Computed values

When monoclinic GaNiZnO4 (C2/c) (at 600 K) is calculated with r²SCAN+U, the lattice contribution to the thermal conductivity along a within one grain of size 100 nm is 6.5 W/(m·K), the intragranular κ_lat along the b axis (grain size 100 nm) is 6.1 W/(m·K) and the lattice thermal conductivity along the c axis within a single 100 nm grain is 6.5 W/(m·K).

When rhombohedral Ag3K3As2 (R-3m) (at 300 K) is calculated with r²SCAN+rVV10, the lattice contribution to the thermal conductivity along a within one grain of size 100 nm is 0.89 W/(m·K), the intragranular κ_lat along the b axis (grain size 100 nm) is 0.89 W/(m·K) and the lattice thermal conductivity along the c axis within a single 100 nm grain is 0.64 W/(m·K).